Simulation summary

Compound & Space group & System & Theory & CBM effective mass [m_0] \\
\hline
Cd2O6SnTi & R3, no. 146 & -1% (0001) biaxial strain & PBEsol & 0.33 \\